Computed values

compound; symmetry; theory; result
YNi4B; Imma; r²SCAN; "density 7.67 g/cm³; cohesive energy 5.27 eV/atom; states at Fermi level 0.473 per eV per atom"
Br4CdKRb; Cmcm; r²SCAN; "density 3.23 g/cm³; cohesive energy 2.71 eV/atom"